PBEsol run on Ba2Sn3O8 (C2/m) finished: transverse speed of sound in a polycrystal = 2.439 km/s, elastic Debye temperature = 323.2 K
r²SCAN run on InGa4As2Sb3 (R3m) finished: volume = 27.5 Å³/atom
PET-OMat-S (machine-learned potential) run on orthorhombic TaCo (Cmcm), (010) facet, film 12.4 angstroms in thickness finished: surface energy = 2.41 J/m2
HSE06 run on La2Cu6P3 (P-62m), (10-10) surface, 6.2 Å film (remark: doubtful: it includes the strain energy of another functional's geometry) finished: surface energy = 1.02 J/m2
DD-RSH-CAM run on monoclinic HfZrSn2S8 (C2/m), neutral Zr-on-Sn antisite, 24 atoms per supercell finished: calculated widest gap near the Fermi level = 1.171 eV, calculated gap between filled and empty levels = 1.171 eV
PBEsol run on cubic WRu2Zn (Fm-3m), (110) facet, film 6.4 angstroms in thickness finished: surface energy = 2.78 J/m2
LDA run on tetragonal MgAg2Cu (I4/mmm), (100) facet, film 10.0 angstroms in thickness finished: work function = 4.32 eV
r²SCAN run on triclinic In6GaP4As3 (P1) finished: lattice constant a = 4.184 Å, lattice constant b = 5.927 Å, lattice constant c = 15.13 Å
HSE06 run on triclinic In4Al4AsP5Sb2 (P1) finished: formation energy = -0.41 eV/atom
PBEsol run on tetragonal WCo2Ni (I-4m2), (100) facet, film 5.3 angstroms in thickness finished: work function = 4.82 eV
SevenNet-l3i5 (machine-learned potential) run on monoclinic Zr2TiN2 (C2/m), (100) facet, film 9.2 angstroms in thickness finished: surface energy = 1.73 J/m2
PET-OMat-S (machine-learned potential) run on monoclinic Al6AsSb5 (Cm), neutral As-on-Al antisite (site 5 of 6), 48 atoms per supercell, pure elements as reference finished: formation energy = 1.30 eV
HSE06 run on trigonal RbLiSnCl6 (P312), (11-20) facet, film 13.0 angstroms in thickness finished: calculated band gap = 2.91 eV
r²SCAN run on tetragonal ZrPtPd2 (P4/mmm), substitutional Ti impurity at the Zr site, 1 out of 8 (remark: doubtful: the average over energy may be far from the value at the Fermi level itself, and can even change the other way) finished: density of states within about 0.4 eV of the Fermi level = 0.458 states/eV per atom
HISS+SOC run on rhombohedral Ca2AsI (R-3m), (11-20) facet, film 4.3 angstroms in thickness finished: ionization potential = 4.50 eV
HSE06 run on cubic Mn2FeGa, (110) facet, film 4.0 angstroms in thickness finished: density of states within about 0.2 eV of the Fermi level = 0.308 states/eV per atom, spin polarisation near the Fermi level = 22.37 %, largest spin moment on one atom = 4.073 μB